Computed values

| crystal | symmetry | observed | method | result |
|---|---|---|---|---|
| Y₂SbTe₅ | #38 | - | DFT (PBEsol) | volumetric mass density 6.73 g/cm^3; Fermi-level density of states 0.39 per eV per atom |
| CaPb3F8 | I4/mmm | - | r2SCAN meta-GGA | volumetric mass density 6.91 g/cm^3; energy of cohesion 4.43 eV/atom |
| TiO(SeO₄) | #14 | - | r2SCAN meta-GGA | volumetric mass density 3.70 g/cm^3; E_compound − E_competing phases 40 meV/atom; energy of cohesion 4.79 eV/atom |
| LaAcIn | #194 | - | r2SCAN meta-GGA | volumetric mass density 7.58 g/cm^3; E_compound − E_competing phases 29 meV/atom; energy of cohesion 3.72 eV/atom; Fermi-level density of states 1.26 per eV per atom |
| K5Ba2P3 | P63/mmc | - | r2SCAN+rVV10 | volumetric mass density 2.83 g/cm^3; E_compound − E_competing phases 14 meV/atom; energy of cohesion 2.65 eV/atom |
| ScRh₄Be₆ | #187 | - | r2SCAN meta-GGA | volumetric mass density 6.58 g/cm^3; E_compound − E_competing phases 285 meV/atom; energy of cohesion 4.81 eV/atom; Fermi-level density of states 0.32 per eV per atom |
| PbI₂ | #164 | density = 6160 kg/m³ (hexagonal, 298 K) | DFT-LDA | volumetric mass density 6.52 g/cm^3 |
| AgSb₂Se₃Cl | #11 | - | r2SCAN+rVV10 | volumetric mass density 5.81 g/cm^3; E_compound − E_competing phases 29 meV/atom; energy of cohesion 2.98 eV/atom |
| CuScS2 | P3m1 | - | r2SCAN meta-GGA | volumetric mass density 3.96 g/cm^3; E_compound − E_competing phases -30 meV/atom; energy of cohesion 4.95 eV/atom |
| AuSnAs | #198 | - | r2SCAN+rVV10 | volumetric mass density 9.88 g/cm^3; E_compound − E_competing phases -13 meV/atom; energy of cohesion 3.55 eV/atom; Fermi-level density of states 0.25 per eV per atom |
| Cs2KAs | P63/mmc | - | r2SCAN+rVV10 | volumetric mass density 3.68 g/cm^3; E_compound − E_competing phases -6 meV/atom; energy of cohesion 1.86 eV/atom |
| 2H-MoSe₂ | #194 | density = 6.9 g/cm³ (2H) | r2SCAN+D4 | volumetric mass density 6.68 g/cm^3; E_compound − E_competing phases -238 meV/atom |